Compound & Functional & Remark & Thermochemical threshold at 0 K [eV] \\
\hline
gas-phase dissociative electron attachment e⁻ + SnMe2(OH)2 → SnMe2(OH) + OH⁻ & PBE0-D3(BJ)//ωB97X-D3(BJ) & not checked against measurements & 2.32 \\